Calculated properties

We ran DFT-PBEsol on Ag3BrSe3Te [R3m] and found that its K0 is 39 GPa. When FePtCuNi2 intermetallic [Cm] (R3m order with 40% unlike pairs) is calculated with DFT-PBEsol, the calculated bandgap energy is 0.0 eV. When hafnium vanadium sulfide (Hf2VS6) [R-3] (at 2 GPa) is calculated with PBEsol+DMFT, the largest persistent d-electron local moment in the paramagnet is 1.040 Bohr magnetons, the largest unscreened (instantaneous) d-shell local moment is 1.916 Bohr magnetons and the quasiparticle mass enhancement factor m*/mb is 1.927. When bulk Janus 2H-MoSSe is calculated with DFT-HSE06 (remark: doubtful: it includes the strain energy of another functional's geometry), the ΔHf is -0.5 eV atom⁻¹. We ran DFT-r2SCAN on a sheet of BiOI and found that its effective mass of electrons is 0.20 m_0. When Co3GeSi2Ti3 [P-6] is calculated with MACE-MPA-0 (machine-learned potential), the polycrystalline shear modulus in the Voigt-Reuss-Hill approximation is 75.17 GPa, the E_Hill is 198.8 GPa, the elastic constant C11 is 264.7 GPa, the elastic constant C12 is 121.7 GPa, the elastic constant C13 is 165.9 GPa and the elastic constant C33 is 243.9 GPa. We ran DFT-r2SCAN on BaCaGeS4 [P21/m] and found that its effective mass of electrons is 0.85 m_0. We ran DFT-PBEsol on CoZn8 intermetallic [P-62m] and found that its volume is 14 Å3/atom. We ran r2SCAN+D3(BJ) on AgH4NO4W [I-4] and found that its ΔHf is -1.1 eV atom⁻¹. We ran r2SCAN-L on cesium ruthenium oxide (CsRuO3) [R-3m] (remark: doubtful: the average over energy may be far from the value at the Fermi level itself, and can even change the other way) and found that its average DOS within approximately ±0.2 eV of the Fermi level is 0.486 states/eV per atom. We ran MACE-MPA-0 (machine-learned potential) on Ta3NiGe2Si2 [Pmm2] (remark: doubtful: it relaxed to a cell whose proportions differ from the given one's by over 8%) and found that its polycrystalline shear modulus in the Voigt-Reuss-Hill approximation is 47.29 GPa, its E_Hill is 129.9 GPa, its Hill-averaged Poisson ratio is 0.373, its vL (polycrystal) is 4.653 km s⁻¹, its isotropic aggregate VS is 2.092 km s⁻¹ and its Debye characteristic temperature from elastic data is 282.2 K. When Mn5Au [P-62m] is calculated with DFT-r2SCAN (remark: doubtful: two programs disagree under PBEsol), the elastic constant C33 is 185.5 GPa. We ran DFT-HSE06 on Au3Cu [Pmmn] (remark: doubtful: it includes the strain energy of another functional's geometry) and found that its ΔHf is 0.0 eV atom⁻¹. In experiments on Au3Cu (phase not stated), the formation enthalpy is -16.1 kJ/mol (298 K). We ran MACE-MPA-0+D3(BJ) (machine-learned potential) on Cd4HgSe2Te3 [R3m] and found that its elastic constant C44 is 9.77 GPa, its Hill-averaged Poisson ratio is 0.371, its vL (polycrystal) is 3.048 km s⁻¹, its isotropic aggregate VS is 1.379 km s⁻¹ and its Debye characteristic temperature from elastic data is 144.8 K. We ran DFT-PBEsol on La4O4S3Se [Cm] (at 6 GPa) and found that its effective mass of electrons is 0.51 m_0. When silicon(IV) chloride [I-43m] (at 2 GPa) is calculated with r2SCAN0, the calculated direct band gap is 8.518 eV. When BrCl3Ta [C2/m] is calculated with optB88-vdW (remark: doubtful: it includes the strain energy of another functional's geometry), the ΔHf is -1.5 eV atom⁻¹. We ran r2SCAN-L on platinum palladium selenide (Pt3PdSe8) [R-3m] (+1.8% shear strain between [11-20] and [0001]) and found that its average DOS within approximately ±0.4 eV of the Fermi level is 0.150 states/eV per atom. We ran mBJ on calcium tetraborate [Cmcm] and found that its calculated bandgap energy is 8.3 eV. When C40H24S2 [P-1] (at 2 GPa) is calculated with rVV10, the longest C bond length in the first coordination shell is 1.487 Å and the (V − V0)/V0 is -9.530 %. When Cl6GePb2 [R-3m] is calculated with DFT-HSE06, the effective mass of electrons is 0.73 m_0. When carbon bisulfide [Pbcn] is calculated with HSE06+D3, the volume is 30 Å3/atom. We ran DFT-HSE06 on Sc4Sb2PSe [P4/mmm] (on the lattice of Sc4As2PSe) and found that its average DOS within approximately ±0.2 eV of the Fermi level is 0.205 states/eV per atom, its polycrystalline shear modulus in the Voigt-Reuss-Hill approximation is 67.61 GPa, its E_Hill is 172.7 GPa, its elastic constant C11 is 307.2 GPa, its elastic constant C12 is 38.37 GPa and its elastic constant C13 is 41.31 GPa. We ran PBEsol+DMFT on Gd2MoO2 [I4/mmm] and found that its largest persistent d-electron local moment in the paramagnet is 4.088 Bohr magnetons and its largest unscreened (instantaneous) d-shell local moment is 4.199 Bohr magnetons. We ran DFT-PBEsol on Cu2O2Pb2S2Zn [I4/mmm] and found that its Debye characteristic temperature from elastic data is 278.9 K. When Sc2ZnCoGa4 intermetallic [Amm2] is calculated with MACE-MPA-0 (machine-learned potential), the ΔHf is -0.5 eV atom⁻¹. We ran DFT-r2SCAN on Pb2Si3C2Ge3 [R3m] and found that its volume is 20 Å3/atom. We ran MACE-MPA-0 (machine-learned potential) on strontium platinum silicide (Sr2Pt6Si) [C2/m] (+1.5% uniaxial strain along [100]) and found that its volume is 19 Å3/atom. We ran PET-MAD-S 1.6 (machine-learned potential) on Hg3Cu7 intermetallic [C2/m] and found that its ΔHf is 0.2 eV atom⁻¹. We ran DSH on H2Li2OS [Pmn21] and found that its calculated bandgap energy is 6.1 eV. When chalcopyrite cadmium tin diphosphide (-3% biaxial strain in the (001) plane) is calculated with DFT-HSE06, the calculated direct band gap is 1.289 eV, the elastic strain energy is 13.76 meV/atom and the avg. in-plane stress (+ = tension) is -2.876 GPa. As measured, unstrained CdSnP2 (I-42d) has a band gap of 1.23 eV (77 K, direct, A transition, photoluminescence). When Li4S6SiSn [P1] is calculated with DFT-r2SCAN, the calculated direct band gap is 2.921 eV.